DFT results

DFT (r2SCAN) gives CsRbSe in F-43m, No. 216 a heat of formation of -1.26 eV per atom.
SevenNet-l3i5 (machine-learned potential) predicts that BaInAl2Ge in Imm2, No. 44 has a heat of formation of -0.32 eV per atom.
MS2 gives GaScAl2N4 in Cm, No. 8 (remark: doubtful: it includes the strain energy of another functional's geometry) a heat of formation of -1.13 eV per atom.
vdW-DF gives Cs3KLi2P2 in Pm a heat of formation of -0.57 eV per atom.